Computed values

Formula	Space group	System	Functional	Result
Tl2SnCl6	Fm-3m, cubic	+1.5% biaxial strain parallel to (001)	MS2	effective mass of electrons 0.51 m_e
Ba2IrAu	R3m, rhombohedral	-2.4% biaxial strain parallel to (0001)	DFT-r2SCAN	cell parameter a 4.486 angstrom; lattice parameter c 25.73 angstrom; crystal density 7.375 g/cm3; average nearest-neighbor distance 2.964 angstrom; d_min(Au–first shell) 2.590 angstrom; longest Au bond length in the first coordination shell 2.590 angstrom
TiNBr	R-3m, rhombohedral	-	TASK	hole effective mass mh* harmonically averaged over directions 1.249 m_e
Sr4MgS5	I4/mmm, tetragonal	-	DFT-PBEsol	elastic tensor component C13 21.28 GPa; elastic tensor component C33 125.2 GPa; elastic tensor component C44 27.14 GPa; polycrystalline Poisson's ratio ν (Hill average) 0.236; vL (polycrystal) 5.366 km s⁻¹; aggregate shear-wave velocity VS 3.154 km s⁻¹